Compound	Space group	System	Method	Result	experiment
SrYAuSe3	P21/m	(010) surface, 10.2 Å film	optB88-vdW	calculated band gap 1.26 eV	-
TaSiTe	#129	-	r²SCAN+D3(BJ)	volume 20.8 Å³/atom	-
Ca2AuCu	P4/mmm	Ag substituting for Cu, 1 in 8	TM	density of states within about 0.4 eV of the Fermi level 0.644 states/eV per atom	-
Hf2Ta3NbC6	#2	neutral C self-interstitial, vs. pure elements, 24 atoms/cell	r2SCAN	formation energy 5.42 eV	-
CaZrO3	#148	(10-11) slab, 9.2 Å thick layer	PBEsol	surface energy 1.28 J/m2	-
NdNi2Ge2	#139	(100) slab, 4.1 Å thick layer	PBEsol	work function 3.98 eV	-
CuF3	-	neutral F vacancy in a sheet, 32-atom cell	HSE06	calculated widest gap near the Fermi level 1.352 eV	-
Al2S3	#148	neutral Al vacancy defect (site 2 of 3), 70-site supercell	PBEsol	calculated widest gap near the Fermi level 2.111 eV; calculated gap between filled and empty levels 0.000 eV	undoped Al2S3 (P61): band gap = 4.1 eV